We ran HLE17 on tetragonal RbF5 (#141) (remark: doubtful) and found that its orientationally averaged effective hole mass (harmonic average) is 0.592 m₀.
We ran LDA (VWN) on cubic Xe (#229) and found that its calculated lowest direct band-gap energy E_dir is 5.812 eV. In experiments on Xe (solid, Fm-3m), the band gap is 9.33 eV.
We ran GGA-PBEsol on orthorhombic GaIn4AsSb4 (#44) (-1.6% (001) biaxial strain) and found that its V/N is 31.6 A^3/atom.
When hexagonal GeS2 (#194) is calculated with LDA, the electronic DOS in a window of about ±0.2 eV centered on the Fermi energy is 0.472 states/eV per atom.
We ran r²SCAN on trigonal VMnCsF6 (#149) and found that its magnetization M is 0.78 μB per atom.
When orthorhombic Ga3InAsSb3 (#38) (fixed InAl3AsSb3 cell) is calculated with r²SCAN, the median of the energy distribution of optical transitions is 3.122 eV.
We ran GGA-PBEsol on Co3Pd5 (P4/mmm) (+3% biaxial strain in the (001) plane, other dimensions held) and found that its calculated band-gap energy is 0.00 eV.
We ran MS-PBEl on Al8C2S7O (Cm) (+0.75% biaxial strain in the (010) plane) and found that its calculated band-gap energy is 2.61 eV.
When orthorhombic AlGaIn2Sb4 (#38) (+1% (001) biaxial strain) is calculated with MACE-MPA-0 (machine-learned potential), the V/N is 33.1 A^3/atom.
We ran r²SCAN on Ba2CoCrO5 (Ima2) and found that its calculated Eg sampled on the k-grid (possibly larger than the full-zone gap, set to 0 when less than 0.1 eV) is 0.67 eV.
When VCr5RhNi (Pmm2) is calculated with r²SCAN (remark: doubtful), the electronic DOS in a window of about ±0.2 eV centered on the Fermi energy is 0.966 states/eV per atom, the spin polarization P close to the Fermi level is -11.76 % and the largest local spin magnetic moment μ_spin is 1.634 μ_B.
We ran GGA-PBEsol on ZrPdGe (Pnma) and found that its Hill-averaged shear modulus GH is 85.89 GPa, its VRH-averaged elastic modulus E is 219.9 GPa, its νH is 0.280, its vL (polycrystal) is 5.609 km/s, its transverse acoustic velocity vT in polycrystalline form is 3.100 km/s and its Debye temperature from elastic constants is 402.0 K.
When tetragonal TlSr3 (#123) (fixed Sr3Al cell) is calculated with vdW-DF3-opt2 (remark: doubtful), the electronic DOS in a window of about ±0.2 eV centered on the Fermi energy is 1.061 states/eV per atom and the average electron speed at the Fermi level is 2.960 10⁵ m/s.
When hexagonal InGaO3 (P63/mmc) is calculated with r²SCAN, the calculated lowest direct band-gap energy E_dir is 2.405 eV. In the lab, InGaO3 (β-Ga2O3 type, C2/m) shows a band gap of 3.3 eV (approximate).
When tetragonal Cd3Ir4Si (#139) is calculated with GGA-PBEsol, the calculated band-gap energy is 0.00 eV.
We ran GGA-PBEsol on orthorhombic SnHf2GeO8 (#65) and found that its lowest zone-centre optic mode frequency (negative when imaginary) is 81.89 cm-1.